gas-phase ion-pair formation e⁻ + RhCp(OH2) → RhCp⁻ + H2O⁺ + e⁻ / PBE0-D3(BJ)//ωB97X-D3(BJ) (remark: not checked against measurements) / thermodynamic threshold (T = 0 K): 12.32 eV
the gas-phase dissociative ionization e⁻ + HfH2Cl2 → HfHCl2⁺ + H + 2 e⁻ / ωB97M-V//ωB97X-D3(BJ) (remark: not checked against measurements) / thermodynamic threshold (T = 0 K): 10.90 eV
dissociative (e,2e) ionization of gas-phase Te(OH) to OH⁺ and neutral Te / r²SCAN-D4//ωB97X-D3(BJ) (remark: not checked against measurements) / thermodynamic threshold (T = 0 K): 15.60 eV
the gas-phase dissociative ionization e⁻ + RuOF2 → RuF2 + O⁺ + 2 e⁻ / r²SCAN-D4//ωB97X-D3(BJ) (remark: not checked against measurements) / thermodynamic threshold (T = 0 K): 18.15 eV
gas-phase dissociative electron attachment e⁻ + MoO2MeCl → MoO2Me⁻ + Cl / r²SCAN-D4//ωB97X-D3(BJ) (remark: not checked against measurements; a ground state's spin is unsure) / thermodynamic threshold (T = 0 K): 2.91 eV
gas-phase dissociative ionization e⁻ + SnCp → Sn + Cp⁺ + 2 e⁻ / r²SCAN-D4//ωB97X-D3(BJ) (remark: not checked against measurements; an atom's spin-orbit lowering may be too small) / thermodynamic threshold (T = 0 K): 10.55 eV
gas-phase dissociative ionization e⁻ + AlMe(OH) → Al(OH)⁺ + CH3 + 2 e⁻ / r²SCAN-D4//ωB97X-D3(BJ) (remark: not checked against measurements) / thermodynamic threshold (T = 0 K): 10.25 eV
gas-phase negative ion formation via e⁻ + SiH$_2$FBr → SiH$_2$Br⁻ + F / PBE0-D3(BJ)//ωB97X-D3(BJ) (remark: not checked against measurements) / thermodynamic threshold (T = 0 K): 4.35 eV
the gas-phase dissociative ionization e⁻ + POBr3 → PBr3⁺ + O + 2 e⁻ / CCSD(T)//ωB97X-D3(BJ) (remark: not checked against measurements) / thermodynamic threshold (T = 0 K): 14.45 eV
loss of Br⁻ from RuOBr$_2$ on gas-phase electron attachment to leave neutral RuOBr / B2GP-PLYP-D3(BJ)//ωB97X-D3(BJ) (remark: not checked against measurements; a ground state's spin is unsure) / thermodynamic threshold (T = 0 K): 0.08 eV
gas-phase DEA pathway of C$_2$HF$_5$ with CF$_3$⁻ as the ionic fragment and CHF$_2$ as the neutral fragment, parent molecule: pentafluoroethane / B2GP-PLYP-D3(BJ)//ωB97X-D3(BJ) (remark: not checked against measurements) / thermodynamic threshold (T = 0 K): 2.29 eV
gas-phase dissociative ionization e⁻ + MoCp(NH2) → MoCp + NH2⁺ + 2 e⁻ / B2GP-PLYP-D3(BJ)//ωB97X-D3(BJ) (remark: not checked against measurements) / thermodynamic threshold (T = 0 K): 15.50 eV
gas-phase electron-impact dissociative ionization e + SiHF$_2$Cl → SiHFCl⁺ + F + 2e / PBE0-D3(BJ)//ωB97X-D3(BJ) (remark: not checked against measurements) / thermodynamic threshold (T = 0 K): 14.70 eV
gas-phase dissociative ionization e⁻ + PCl2(NEtMe) → PCl(NEtMe) + Cl⁺ + 2 e⁻ / r²SCAN-D4//ωB97X-D3(BJ) (remark: not checked against measurements) / thermodynamic threshold (T = 0 K): 16.48 eV
gas-phase dissociative ionization e⁻ + InMe2(NMe3) → InMe(NMe3)⁺ + CH3 + 2 e⁻ / ωB97M-V//ωB97X-D3(BJ) (remark: not checked against measurements) / thermodynamic threshold (T = 0 K): 7.74 eV
IrCl3⁻ + F dissociation channel of electron attachment to an isolated IrFCl3 molecule / ωB97M-V//ωB97X-D3(BJ) (remark: not checked against measurements; a ground state's spin is unsure) / thermodynamic threshold (T = 0 K): -0.51 eV
gas-phase DEA pathway of BCl$_2$(NCO) with BCl$_2$⁻ as the ionic fragment and NCO as the neutral fragment / CCSD(T)//ωB97X-D3(BJ) (remark: not checked against measurements) / thermodynamic threshold (T = 0 K): 4.24 eV
the gas-phase ion-pair formation e⁻ + Rh(NH2)3 → Rh(NH2)2⁺ + NH2⁻ + e⁻ / B2GP-PLYP-D3(BJ)//ωB97X-D3(BJ) (remark: not checked against measurements; a ground state's spin is unsure) / thermodynamic threshold (T = 0 K): 10.35 eV
gas-phase dissociative electron attachment e⁻ + n-C3F7OCH3 → n-C3F7 + OCH3⁻, parent molecule: heptafluoropropyl methyl ether / ωB97M-V//ωB97X-D3(BJ) (remark: not checked against measurements) / thermodynamic threshold (T = 0 K): 2.79 eV
the gas-phase ion-pair formation e⁻ + MoBr → Mo⁺ + Br⁻ + e⁻ / ωB97M-V//ωB97X-D3(BJ) (remark: not checked against measurements) / thermodynamic threshold (T = 0 K): 6.89 eV
gas-phase electron-impact dissociative ionization e + AlHBr$_2$ → AlBr$_2$⁺ + H + 2e / ωB97M-V//ωB97X-D3(BJ) (remark: not checked against measurements) / thermodynamic threshold (T = 0 K): 11.02 eV
gas-phase dissociative ionization e⁻ + Si(vinyl)F3 → Si(vinyl)F2⁺ + F + 2 e⁻ / r²SCAN-D4//ωB97X-D3(BJ) (remark: not checked against measurements) / thermodynamic threshold (T = 0 K): 14.40 eV
process GaF$_3$(g) + e⁻ → GaF$_2$(g) + F⁺(g) + 2e⁻ / B2GP-PLYP-D3(BJ)//ωB97X-D3(BJ) (remark: not checked against measurements) / thermodynamic threshold (T = 0 K): 22.51 eV
gas-phase dissociative electron attachment e⁻ + SiMe2(NEtMe) → SiMe(NEtMe) + CH3⁻ / B2GP-PLYP-D3(BJ)//ωB97X-D3(BJ) (remark: not checked against measurements) / thermodynamic threshold (T = 0 K): 2.07 eV